{"compound": "(0001) slab in vacuum with 6 cation layers cleaved from bulk wurtzite AlN (space group P6_3mc)", "system": "(2×2) surface cell of 33 Å², Cl⁻ added to the positive face and H⁺ to the negative face, 3 of each", "method": "r²SCAN+rVV10", "remark": "not checked against measurements", "⟨M–N⟩ bond length of 3-coordinated N at the negative polar (P⁻) termination [Å]": 1.81, "avg. N Bader charge (bound to 3 cations, negative polar face) [e]": -2.36, "average M–(μ_3-NH) bond length at the P− surface [Å]": 1.90, "average Bader charge of NH coordinated to 3 cations on the negatively polarized surface [e]": -1.63}
{"compound": "(0001) slab in vacuum with 6 cation layers cleaved from bulk wurtzite GaN (space group P6_3mc)", "system": "(2×2) surface cell of 35 Å², F⁻ added to the positive face and H⁺ to the negative face, 3 of each", "method": "r²SCAN+rVV10", "remark": "not checked against measurements", "⟨M–N⟩ bond length of 3-coordinated N at the negative polar (P⁻) termination [Å]": 1.88, "avg. N Bader charge (bound to 3 cations, negative polar face) [e]": -1.60, "average M–(μ_3-NH) bond length at the P− surface [Å]": 1.96, "average Bader charge of NH coordinated to 3 cations on the negatively polarized surface [e]": -1.10}